DFT results

| Compound | Symmetry | Method | Result |
|---|---|---|---|
| Ca2Ga3Al4Ge | P-4m2, tetragonal | r²SCAN | ε′(633 nm) 8.6; imaginary dielectric function ε2(633 nm) 28 |
| Ra2FeNpO6 | I4/mmm, tetragonal | r²SCAN+U | effective density of states for holes at room temperature 2.2e+20 cm^-3; VB1–VB2 splitting in the spin channel of the VBM 1.47 eV; separation of the valence-band edges of the two spin channels 0.82 eV |
| Sc2NiPt2Cu | Ibam, orthorhombic | r²SCAN | mean Bader basin volume V_Bader of Sc 10.5 Å^3; mean Bader basin volume V_Bader of Ni 13.0 Å^3; mean Bader basin volume V_Bader of Pt 25.4 Å^3; mean Bader basin volume V_Bader of Cu 12.8 Å^3 |
| Ta3Rh3Pd2 | Pmmm, orthorhombic | r²SCAN | stiffness coefficient c11 377 GPa; stiffness coefficient c12 198 GPa; stiffness coefficient c13 186 GPa; stiffness coefficient c22 328 GPa; stiffness coefficient c23 220 GPa; stiffness coefficient c33 329 GPa |